Computed values

| Crystal | Symmetry | System | Theory | Energy in PBEsol above the mixture of its competing phases [meV per atom] |
|---|---|---|---|---|
| Lu3Pt5Al6 | Immm | compare: mixture | PBEsol against the same mixture | -9 |
| ZnTi(BO3)2 | R-3 | compare: mixture | PBEsol against the same mixture | 64 |
| LiAl(CO3)2 | R-3 | compare: mixture | PBEsol against the same mixture | -60 |
| Pd2AgGa | P4/mmm | compare: mixture | PBEsol against the same mixture | 37 |
| CaAlF5 | Pnma | compare: mixture | PBEsol against the same mixture | -3 |
| CsLa2CuSe6 | C2/c | compare: mixture | PBEsol against the same mixture | 19 |
| Na3ThCl7 | P63mc | compare: mixture | PBEsol against the same mixture | 32 |
| HgTi4TaF4 | R3m | compare: mixture | PBEsol against the same mixture | 69 |
| Sr3CaHfO6 | R-3c | compare: mixture | PBEsol against the same mixture | 38 |
| Na3AsF6 | C2/m | compare: mixture | PBEsol against the same mixture | 37 |
| TiTa8Te | P4/nmm | compare: mixture | PBEsol against the same mixture | 14 |
| LiMgSbO4 | C2/m | compare: mixture | PBEsol against the same mixture | 37 |
| LiPtAl2 | Fm-3m | compare: mixture | PBEsol against the same mixture | -29 |
| CsLa2I5 | I4/mcm | compare: mixture | PBEsol against the same mixture | 48 |
| Li2Mg5Ni3O10 | P-1 | compare: mixture | PBEsol against the same mixture | 28 |
| MAX-phase Ti2GaC | - | compare: mixture | PBEsol against the same mixture | -35 |
| CaAl2O4 | P2_1/m | compare: mixture | PBEsol against the same mixture | -41 |
| ScNi2Ga | Fm-3m | compare: mixture | PBEsol against the same mixture | 18 |
| SrCuSb | P6_3/mmc | compare: mixture | PBEsol against the same mixture | -61 |
| Na2LiScO2(N3)2 | C2/m | compare: mixture | PBEsol against the same mixture | 48 |
| LiSr2FeN2 | P4_2/mnm | compare: mixture | PBEsol against the same mixture | 60 |
| KPbF3 | R3c | compare: mixture | PBEsol against the same mixture | 2 |
| RhPdAs | Pnma | compare: mixture | PBEsol against the same mixture | -43 |
| CsBrO4 | I41/amd | compare: mixture | PBEsol against the same mixture | 134 |
| ZnB2O4 | I-4 | compare: mixture | PBEsol against the same mixture | 31 |
| NbAl4 | P4/nmm | compare: mixture | PBEsol against the same mixture | 27 |
| BaPd4Ge4 | I422 | compare: mixture | PBEsol against the same mixture | 37 |
| rhombohedral LaGaO3 | R-3c | compare: mixture | PBEsol against the same mixture | -11 |
| BaAuO2Br | Ama2 | compare: mixture | PBEsol against the same mixture | 232 |
| Heusler ScPt2Al | - | compare: mixture | PBEsol against the same mixture | 60 |
| NaFePd2O6 | C2/m | compare: mixture | PBEsol against the same mixture | 13 |
| C-type AlP3O9 | - | compare: mixture | PBEsol against the same mixture | -90 |